Formula; Space group; System; Functional; Result
MgSn3Zn2O6; Cm; -; HSE06+D3(BJ); "calculated widest gap near the Fermi level 2.872 eV; calculated gap between filled and empty levels 2.872 eV"
Cr3GaN; R-3m; Hg substituting for Ga, 1 in 7; DFT (r2SCAN); density of states within about 0.4 eV of the Fermi level 0.937 states/eV per atom
NiBi; Cmcm; (100) face, slab thickness = 3.7 Å; PBEsol+DMFT; "largest lasting moment of a d shell in the paramagnet 0.209 μB; largest instantaneous moment of a d shell 0.985 μB; mass enhancement of the quasiparticles 1.606"
CsCl-type TiRu; -; -; DFT-PBEsol; "density of states within about 0.2 eV of the Fermi level 0.263 states/eV per atom; mean Fermi velocity 6.845 10⁵ m/s"
Hf2ZrNbS8; Pm; neutral S vacancy defect (Vac(S)) (site 1 of 8), 24-atom host supercell; rVV10; density of states within about 0.4 eV of the Fermi level 0.387 states/eV per atom
CrAsTe; Pca21; -; DFT-PBEsol; "hole mass (harmonic mean over directions) 0.394 m_e; shear modulus (Hill average) 52.02 GPa; Young's modulus (Hill average) 130.3 GPa; largest spin moment on one atom 2.873 μB; Poisson's ratio (Hill average) 0.252; longitudinal speed of sound in a polycrystal 4.797 km/s"
In4PSb3; R3m; -; PET-OMAD-S (machine-learned potential); bulk modulus 45 GPa
YbAgIn2; Cmcm; -; hybrid DFT (HSE06); volume 24.6 Å³/atom